Calculated properties

When Pd8GaTe2 (C2/m) is calculated with r2SCAN meta-GGA, the lightness in the CIE L*a*b* color space is 78, the a* (CIELAB colour) is -1, the b* value is 5 and the C*_ab is 5.

We ran r2SCAN+U on Sr5BiNi2O10 (I4/mmm) and found that its bulk modulus is 109 GPa.

When V3S5 (P1) is calculated with r2SCAN meta-GGA, the splitting between the top valence band and the next same-spin band is 0.03 eV.

When In5Bi2Te (Cm) is calculated with r2SCAN+rVV10, the In 5s PDOS per atom integrated over occupied states is 1.4, the indium 5s band centre (filled states only, Fermi level at zero) is -4.90 eV, the In 5p PDOS per atom integrated over occupied states is 1.7, the Bi 6s PDOS per atom integrated over occupied states is 1.8, the bismuth 6s band centre (filled states only, Fermi level at zero) is -10.78 eV and the Bi 6p PDOS per atom integrated over occupied states is 3.1.

When La3Mg (I4/mmm) is calculated with r2SCAN meta-GGA, the lightness in the CIE L*a*b* color space is 88, the a* (CIELAB colour) is -2, the b* value is 4 and the C*_ab is 5.

When WO(Se2O5)(SeO3) (Cc) is calculated with r2SCAN with spin–orbit coupling, the spin splitting ΔE_VB is 0.00 meV, the SOC-induced conduction-band spin splitting is 10 meV and the spin-splitting parameter α of the conduction band is 0.10 eV Å.

We ran r2SCAN+U on Cr(OH)3 (R-3) and found that its density of states effective mass for electrons is 2.6 mₑ, its N_c at 300 K is 1.1e+20 cm⁻³, its energy separation to the next conduction band of the same spin is 0.00 eV, its energy separation to the opposite-spin conduction band minimum is 0.96 eV, its hole effective mass m_h* is 8.3 mₑ and its density of states effective mass of holes is 8.5 mₑ.

We ran r2SCAN+rVV10 on Cu2GeTe2Se (Imm2) and found that its ε″ (interband, 3 eV) is 7.9 and its ε″ (interband, 5 eV) is 8.3.

We ran r2SCAN meta-GGA on Sr2PdPt2 (Immm) and found that its density of states at the Fermi level is 0.40 per eV per atom.

When Ca6As2PN (P21/c) is calculated with r2SCAN+rVV10, the average electron effective mass is 0.40 mₑ.

When Y(CH3ON)2(HCO2)3 (C2) is calculated with r2SCAN meta-GGA, the bulk-to-shear modulus ratio is 2.47, the speed of sound (longitudinal) is 5.28 km/s, the shear wave velocity is 2.71 km/s, the average elastic wave velocity v_m is 3.03 km/s, the θ_D is 421 K and the minimum lattice thermal conductivity κ_min is 1.3 W/m·K.

When KSr(CO3)2 (C2/c) is calculated with HSE06 hybrid DFT, the theoretical E_gap is 0.00 eV.

When LaMg4Cu2 (Cmmm) is calculated with r2SCAN meta-GGA, the unsigned quadrupole coupling constant (QCC) of Cu is 13.1 MHz and the highest nuclear quadrupole resonance frequency of copper is 6.54 MHz.

We ran r2SCAN meta-GGA on TaNbMnB4 (Imm2) and found that its on-site magnetic moment m_Ta is -0.05 μB and its on-site magnetic moment m_Mn is 2.62 μB.

When BiGaIr2S6 (P21/m) is calculated with r2SCAN meta-GGA, the 46 component of the elastic stiffness tensor in Voigt notation is -6.9 GPa.

When Ca3Pt4Zn7 (C2/m) is calculated with r2SCAN meta-GGA, the volume per atom is 18.1 A^3/atom.